DFT results

When the gas-phase dissociative electron attachment e⁻ + YHEt2 → YEt2⁻ (rearranged) + H is calculated with CCSD(T)//ωB97X-D3(BJ) (remark: not checked against measurements), the minimum energy thermochemically required for the reaction at 0 K is 2.12 eV. We ran r2SCAN-D4//ωB97X-D3(BJ) on I-atom loss on electron ionization of gaseous CFCl2I (products: CFCl2⁺ + I + 2 e⁻) and found that its minimum energy thermochemically required for the reaction at 0 K is 9.92 eV. When the gas-phase dissociative electron attachment e⁻ + InMe2(NC4H8) → InMe(NC4H8) + CH3⁻ (ligand: pyrrolidino) is calculated with B2GP-PLYP-D3(BJ)//ωB97X-D3(BJ) (remark: not checked against measurements), the minimum energy thermochemically required for the reaction at 0 K is 2.71 eV. We ran B2GP-PLYP-D3(BJ)//ωB97X-D3(BJ) on the gas-phase dissociative electron attachment e⁻ + Ta(O)H(OiPr)2 → TaH(OiPr)2 + O⁻ (remark: not checked against measurements; a ground state's spin is unsure) and found that its minimum energy thermochemically required for the reaction at 0 K is 7.24 eV. We ran PBE0-D3(BJ)//ωB97X-D3(BJ) on the gas-phase dissociative electron attachment e⁻ + GeH3(OtBu) → GeH3⁻ + OtBu (remark: not checked against measurements) and found that its minimum energy thermochemically required for the reaction at 0 K is 1.97 eV. We ran ωB97M-V//ωB97X-D3(BJ) on the gas-phase dissociative electron attachment e⁻ + CClBr2 → CBr2⁻ + Cl (remark: not checked against measurements) and found that its minimum energy thermochemically required for the reaction at 0 K is 1.09 eV. We ran ωB97M-V//ωB97X-D3(BJ) on F-atom loss on electron ionization of gaseous NbFCl3 (products: NbCl3⁺ + F + 2 e⁻) (remark: not checked against measurements) and found that its minimum energy thermochemically required for the reaction at 0 K is 13.65 eV. We ran CCSD(T)//ωB97X-D3(BJ) on O⁺ fragment ion production via e⁻ + CF3O → CF3 + O⁺ + 2e⁻ in the gas phase (parent molecule: trifluoromethoxy radical) (remark: not checked against measurements) and found that its minimum energy thermochemically required for the reaction at 0 K is 17.65 eV. We ran PBE0-D3(BJ)//ωB97X-D3(BJ) on the gas-phase dissociative electron attachment e⁻ + SiH(NMe2)2 → Si(NMe2)2 + H⁻ (remark: not checked against measurements) and found that its minimum energy thermochemically required for the reaction at 0 K is 1.34 eV. We ran r2SCAN-D4//ωB97X-D3(BJ) on the reaction AlBr2I(g) + e⁻ → AlBr2⁺(g) + I⁻(g) + e⁻ (remark: not checked against measurements) and found that its minimum energy thermochemically required for the reaction at 0 K is 7.99 eV. We ran CCSD(T)//ωB97X-D3(BJ) on the gas-phase dissociative ionization e⁻ + SnH3(iPr) → SnH3 + iPr⁺ + 2 e⁻ (remark: not checked against measurements) and found that its minimum energy thermochemically required for the reaction at 0 K is 10.06 eV. When the dissociation of an isolated AsOF3 molecule into AsF3 and O⁻ upon capture of a free electron is calculated with CCSD(T)//ωB97X-D3(BJ) (remark: not checked against measurements), the minimum energy thermochemically required for the reaction at 0 K is 1.57 eV.